With DFT-PBEsol, we obtain for Rh3 Sc1 Zr2 [Immm, no. 71] a heat of formation of -0.83 eV atom⁻¹.
With rev-vdW-DF2, we obtain for Br1 I1 O1 Sc2 [C2/m, no. 12] a mean atomic volume of 23.4 Å³ per atom.
Calculations on layered perovskite Rb2NiF4 (spin spiral with a rotation angle of 120°) with DFT-PBEsol yield a calculated bandgap energy of 0.56 eV.
With DFT-PBEsol, we obtain for MgCdTe2 [P-4m2] a compression modulus of 39 GPa.